Q: What does HSE06 hybrid DFT give for the (010) face of SrCuInSe3 in No. 11 (6.1 Å thick layer)?
A: The calculated lowest direct bandgap is 1.768 eV.